## Zn<sub>3</sub>NiBa<sub>3</sub> [C2/m, no. 12]
r2SCAN meta-GGA results
bulk modulus: 23 GPa

## In3Ga2 [P4/mbm]
r2SCAN meta-GGA results
bulk modulus: 46 GPa